DFT results

We ran r²SCAN on BaMg2Pb2 (P4/nmm) and found that its K_0 is 36 GPa.

When BaAg2SnSe3S (P1) is calculated with r²SCAN+rVV10, the K_0 is 38 GPa.

When La4BiSbSe2 (P2/m) is calculated with r²SCAN+rVV10, the K_0 is 64 GPa.

When ScRuRh2B (P4/mmm) is calculated with r²SCAN, the K_0 is 219 GPa.

We ran r²SCAN on Ti4Rh5Pt4 (I4/m) and found that its K_0 is 231 GPa.

When LaZnPO (R-3m) is calculated with r²SCAN, the K_0 is 98 GPa.

When Ca4Pt2Cu (R-3m) is calculated with r²SCAN, the K_0 is 54 GPa.

We ran r²SCAN on AgGaSn (Cm) and found that its K_0 is 68 GPa.